Calculated properties

With PBEsol, we obtain for rutile TiO2 with 4 interstitial H and 1 Ti vacancy in 16 formula units (energetically most favorable arrangement found, stress-free monoclinic cell (Cm), referred to ideal rutile axes with a ≤ b) (remark: not checked against measurements; functionals disagree on whether it's polar; undoped rutile TiO2 comes out much too soft; includes local shifts around the defects) a mean polar displacement of Ti along a of 0.001 Å, a mean polar displacement of Ti along b of 0.001 Å and a mean polar displacement of Ti along c of 0.009 Å.
With r²SCAN+rVV10, we obtain for V/N co-substituted anatase TiO2 with 1 V on the Ti sublattice and 1 N on the O sublattice per 8 f.u. (configuration: lowest energy found, stress: zero, space group: Cm, axes: ideal anatase with a ≤ b) (remark: not checked against measurements; includes local shifts around the defects) a mean polar displacement of Ti along a of 0.000 Å, a mean polar displacement of Ti along b of 0.002 Å, a mean polar displacement of Ti along c of 0.007 Å and an ionic polarization from formal charges of 9.2 μC/cm².